1. RuCoAl2 (space group P4/mmm), (110) facet, thickness t = 6.2 Å: PBE N(E) within ~0.2 eV of E_F 1.065 states/eV per atom